Calculated properties

1. ordered BeZnS₀.₅Te₁.₅ (space group R3m): PET-OMat-S (machine-learned potential) Hill-averaged shear modulus G_H 31.49 GPa, isotropic Young's modulus in the Voigt–Reuss–Hill (VRH) scheme 78.85 GPa, C11 97.63 GPa, C12 30.14 GPa, C13 26.73 GPa, C33 114.9 GPa
2. Ga₂TaSbO₈ (space group Cmmm), at 6 GPa: PET-OMat-S (machine-learned potential) Hill-averaged shear modulus G_H 88.76 GPa, isotropic Young's modulus in the Voigt–Reuss–Hill (VRH) scheme 233.8 GPa, Poisson's ratio (Hill) 0.317, longitudinal acoustic velocity (polycrystalline average) 6.777 km s⁻¹, shear sound speed (polycrystalline) 3.506 km s⁻¹, θ_D^el 526.6 K
3. BaSr₂Co₃O₆ (barium strontium cobalt oxide) (space group C2): MACE-MPA-0 (machine-learned potential) Hill-averaged shear modulus G_H 25.47 GPa, isotropic Young's modulus in the Voigt–Reuss–Hill (VRH) scheme 68.89 GPa, Poisson's ratio (Hill) 0.352, longitudinal acoustic velocity (polycrystalline average) 4.715 km s⁻¹, shear sound speed (polycrystalline) 2.252 km s⁻¹, θ_D^el 298.4 K
4. NaCdCl₃ (sodium cadmium chloride) (space group R3̄): PBEsol Hill-averaged shear modulus G_H 9.70 GPa, isotropic Young's modulus in the Voigt–Reuss–Hill (VRH) scheme 26.22 GPa, C11 46.54 GPa, C12 27.16 GPa, C13 21.05 GPa